Computed values

Compound	Symmetry	System	Functional	Mean atomic volume [A^3/atom]
Si₃C	R3m	at 15 GPa	DFT-PBEsol	13